Computed values

* the reaction HCl* → Cl* + H* on Rh(211) precovered with 5.6 Cl per nm², 1.07 nm² cell: RPBE//rev-vdW-DF2 (remark: not checked against measurements) surface reaction energy ΔE, each adsorbate in its own cell -0.33 eV
* amorphous indium gallium oxide with an atomic In:Ga ratio of 1:1, Ga atom (with a share of the trapped electrons; neighbours O at 1.88, 1.90 and 1.94 Å; nearest metal In at 2.86 Å; 1.31 Å from the defect) at an O vacancy (charge 0; the missing O was bonded to 2 In and 2 Ga; nearest metals Ga at 1.3 Å, In at 1.9 Å, In at 2.2 Å, Ga at 2.6 Å and Ga at 3.6 Å): r²SCAN ΔSCF (remark: not checked against measurements; a learned potential made the glass) Ga 2p chemical shift in binding energy, referenced to the average of all Ga sites in the defect-free film -0.89 eV
* amorphous HfSiO4, reaction Hf-O + HBr → Hf-Br + H-O of one molecule with one Hf-O bond, at one 1.99 Å bond picked for a low transition state, with the attacked Hf bonded to 5 O, and the leaving O to 1 Si and 1 Hf at an angle of 109° to the bond: r²SCAN on r²SCAN+rVV10 geometries (remark: not checked against measurements; a learned potential made the glass; the search is unsure in glasses with a metal) relative energy ΔE of the reactant complex (free gas + empty glass = 0) -0.13 eV
* H₂O* + Cl* → HCl* + OH* on Mo(321) (7.2 Cl/nm² precoverage), 1.11 nm² cell: rev-vdW-DF2 (remark: not checked against measurements) surface reaction energy ΔE, each adsorbate in its own cell 0.74 eV
* rearranged bare-surface C54-TiSi₂(001) with 11.5 I atoms per nm² adsorbed, removal of one surface atom as TiI4(g), 1.57 nm² cell: rev-vdW-DF2//r²SCAN+rVV10 (remark: not checked against measurements; a rebuilt layer, which a real surface needn't reach; an upper bound) removal energy at the easiest site found, with any ligands taken from the surface 0.47 eV
* m-HfO₂, Lu–vacancy defect pair (Lu_Hf–V_O), charge 0, spin 1/2, on the O site with 3 Hf at a mean 2.08 Å, about C1 symmetry, nucleus: Lu with 6 O at 2.13 to 2.27 Å, part of the defect, 4.05 Å from the atom with the most spin: HSE06 net unpaired spin inside the atomic Voronoi polyhedron 0.155 electrons, net s-electron spin within the atom's projector augmented-wave sphere 0.009 electrons, PAW-sphere p spin population of the atom 0.009 electrons, atomic d spin population ρd (PAW sphere) 0.038 electrons, f-projected spin magnetization within the atom's PAW sphere 0.004 electrons
* Si(100)-(2×1), with one Br on each dimer atom, after replacing 0.8 Br per nm² by F, reaction Br(surface) + 1/2 F2(g) → F(surface) + 1/2 Br2(g), 1.18 nm² cell: rev-vdW-DF2//r²SCAN+rVV10 (remark: r2SCAN+rVV10 missed its lab check on metals) mean ΔE_rxn from zero up to this coverage -2.41 eV
* aqueous Si-O scission with HF₂⁻ as the etching species (SiH₂(GeH₃)-OH cluster for SiGe), 3 further explicit waters, etchant at 1 mol/L, associative path: ωB97M-V/SMD//B3LYP-D4 (remark: this method missed its lab check) reactant-complex free energy at 25 °C, referenced to the free reactants 20.9 kJ mol⁻¹, relative Gibbs energy of intermediate 1 (adduct, 25 °C, separated reactants = 0) 30.4 kJ mol⁻¹, free energy of the second transition state (2 hydrogen transfers) with respect to the isolated reactants at 25 °C 40.8 kJ mol⁻¹, free energy of intermediate 2 (an adduct) with respect to the isolated reactants at 25 °C 15.2 kJ mol⁻¹, G_rel of the product complex (25 °C, reference: infinitely separated reactants) -9.0 kJ mol⁻¹
* CdI₂-type ZnCl₂ antiparallel bilayer on the sliding pathway from AbC AcB to AbC BaC, sites lettered from the bottom, anions in capitals: rev-vdW-DF2 (remark: the same calculation in r2SCAN+rVV10 missed its lab check) Frenkel–Kontorova soliton width for a shear wall 3.17 nm
* α-Al2O3 (R-3c), La on Al's site next to Zn on Al's site, charge 0, spin 1/2, about C1 symmetry, nucleus: Al with 6 O at 1.85 to 1.98 Å, 1.85 Å from the atom with the most spin: HSE06 net unpaired spin inside the atomic Voronoi polyhedron -0.006 electrons, net s-electron spin within the atom's projector augmented-wave sphere -0.002 electrons, PAW-sphere p spin population of the atom -0.003 electrons, atomic d spin population ρd (PAW sphere) -0.001 electrons
* ordered Hf₀.₅Zr₀.₅O₂ (No. 7), Ge substitutional on Hf (Ge_Hf), net spin 0 μB at charge 0 and 1 μB at charge -1: r2SCAN (remark: one charge is never the lowest (negative U); one vibration describes it poorly; the host also self-traps holes; such values missed their lab check) emission FWHM at 0 K for hole capture in charge state -1 0.46 eV
* monoclinic ZrO2 (P21/c), Ge on Zr's site next to La on Zr's site, charge -1, atom: O with 1 Ge at 1.83 Å, 1 Zr at 2.14 Å and 1 La at 2.34 Å, 1.8 Å from the defect: HSE06 ΔSCF on r²SCAN geometries (remark: such values missed their lab check) ΔEB(O 1s) relative to the same site in the perfect lattice -0.22 eV, O 1s XPS chemical shift vs. the mean of all oxygen sites in the defect-free crystal -0.47 eV
* NCO⁻ formation from gaseous Y(NCO)₃ by electron-induced ion-pair dissociation, leaving Y(NCO)₂⁺: CCSD(T)//ωB97X-D3(BJ) (remark: not checked against measurements) 0 K thermochemical limit for the reaction 8.18 eV
* amorphous In-Ga-Zn oxide (In:Ga:Zn = 2:1:2), O atom (of a hydroxyl; neighbours Zn at 2.07 Å (which has 4 O), In at 2.27 Å (6 O), In at 2.37 Å (6 O); H at 0.970 Å; 0.97 Å from the defect) at interstitial H (charge +1; as a hydroxyl; nearest metals Zn at 2.4 Å, In at 2.7 Å, In at 2.7 Å, In at 2.8 Å and Zn at 2.9 Å): r²SCAN with a full core hole (remark: such values missed their lab check; a learned potential made the glass) oxygen K-edge absorption threshold shift ΔE relative to the same atom in the absence of the defect 1.78 eV, O K-edge absorption centroid shift relative to the same atom without the defect 0.83 eV
* InP (No. 216), gallium on the phosphorus sublattice at the P-core 90° Shockley partial dislocation, Burgers vector 1/6⟨112⟩, line along ⟨110⟩, glide plane (111), core structure: glide set, with the double-period reconstruction, one defect per 16.7 Å of line: dielectric-dependent r²SCAN hybrid on r²SCAN geometries (remark: the same calculation in r2SCAN missed its lab check in Si) Eb to the dislocation (q = 0, Eb > 0 attractive) 1.83 eV
* Ta-doped rutile GeO₂ (P42/mnm) with 2.08% of the Ge sites substituted (7.5×10²⁰ cm⁻³), periodic array of neutral dopants, at the undoped r2SCAN lattice, no spin-orbit coupling: r2SCAN (remark: the same calculation in HSE06 missed its lab check; dopant states pin the Fermi level, so the carrier count is an estimate) band-filling shift of the absorption edge for as many electrons in the rigid bands of the dopant-free host 0.495 eV, electron optical mass (pristine host, rigid-band model, same carrier concentration) 0.327 mₑ, unscreened plasma energy of the undoped host in the rigid-band approximation at the same electron concentration 0.922 eV
* hydroxyl-terminated MgO(111) with 13.1 bridging OH groups per square nanometer, Si atom (bonded to 2 H and 2 Cl, and to O of the surface) of intact adsorbed SiH2Cl2, coverage 1.09 per nm²: PBEsol ΔSCF on r²SCAN+rVV10 geometries (remark: not checked against measurements; at best metastable, as a reacted form is lower; a bond of the surface opens) Si 2p3/2 XPS chemical shift vs. Si bonded to 2 H and 2 Cl in SiH₂Cl₂ vapor -3.95 eV
* H₂SO₅-mediated oxidation of the silicon model compound Si(SiH₃)(OH)₂–H at the Si–H bond in aqueous solution, 3 further explicit waters, etchant at 1 mol/L, its parts already together, an alternative to the lowest path found, one-step oxidation: ωB97M-V/SMD//B3LYP-D4 (remark: this method missed its lab check; probably too high, as this functional overestimates saddles with a long O-O bond) effective activation Gibbs energy at 25 °C (maximum rise above the lowest preceding minimum, reactants included) 129.2 kJ mol⁻¹
* an O vacancy near the interface of amorphous SiO2 on amorphous InGaZnO4 (model 2), 0.4 Å into the amorphous SiO2 from interface 1: HSE06 (remark: one site in one model; a metastable level; includes a wider rearrangement of the stack; an unsure charge correction; this method missed its lab check) E(+2/+1) − EV, with EV of amorphous InGaZnO₄ 1.86 eV
* tetragonal Hf₀.₇₅Zr₀.₂₅O₂:Si (P42/nmc, Si at 3.12% of cations), stress-free, one quasi-random Hf23Zr8SiO64 cell: r²SCAN+rVV10 (remark: not checked against measurements; the tetragonal cell is distorted, and is tetragonal only on average) pseudocubic lattice parameter, shortest axis 5.053 Å, pseudocubic lattice parameter bpc, with apc ≤ bpc ≤ cpc 5.063 Å, length of the longest pseudocubic cell edge 5.199 Å
* uncovered (111) face of platinum, Cl atom (in ClF; bonded to F, and to Pt of the surface) of reacted ClF3 (split into ClF (on Pt) and 2 × F (on Pt)), coverage 0.94 per nm²: RPBE ΔSCF on r²SCAN+rVV10 geometries (remark: not checked against measurements; other products may be lower) Cl 2p3/2 BE shift from Cl with 3 bonded F neighbors in ClF₃ vapor (WF of the adsorbate-free surface added) -7.51 eV
* AuAl₂ (No. 225), Ar hopping between interstitial positions, on the way Ar takes a site of Al and pushes that atom out, at the highest saddle for diffusion in three dimensions, Ar next to 2 Au and 4 Al, host Al displaced off the lattice sites: r2SCAN ħω_min of the three Ar normal modes (frozen host) 9 meV, ħω_2 of Ar in the frozen host (ω1 ≤ ω2 ≤ ω3) 14 meV, highest vibrational mode energy ħω of Ar (host atoms fixed) 37 meV
* the aqueous oxidation of the Ge-Ge bond of Ge(GeH3)3-GeH3 (a cluster model of germanium) by H2O2, 3 further explicit waters, etchant at 1 mol/L, one-step oxidation: LC-ωPBE-D3(BJ)/SMD//B3LYP-D4 (remark: this method missed its lab check) ΔGTS relative to separated reactants, 2 Ge-O bond formations, Ge-Ge scission and O-O scission, 25 °C 196.4 kJ mol⁻¹
* W_6 cluster on the clean RuAl(110) surface, lowest form found, unreacted with the surface: PBEsol (remark: the same calculation in r2SCAN+rVV10 missed its lab check) cluster binding energy per atom vs. separated adatoms on the surface (positive = bound) 0.41 eV, detachment energy of one atom to an isolated adatom 0.22 eV, E_f/atom, referenced to the bulk metal 1.54 eV, cohesive energy per atom of the adsorbed cluster, including its bonding to the surface, vs. free atoms (positive = bound) 7.61 eV, fragmentation energy into adsorbed clusters of 4 and 2 atoms 1.21 eV, fragmentation energy into adsorbed clusters of 3 and 3 atoms 1.59 eV